Computed values

freestanding anatase-phase (I41/amd) TiO₂ nanosheet with (101) faces and 6 cation layers, 2 × 1 lateral supercell, no passivation, Al_Ti ×1 and F_O ×1 per 39 Å² cell, dopants in the second cation plane
functional: one-shot HSE06 on r2SCAN+rVV10 orbitals and geometries
remark: not checked against measurements
solution energy (taking up corundum and HF and giving off rutile TiO2 and H2O): -0.277 eV per Al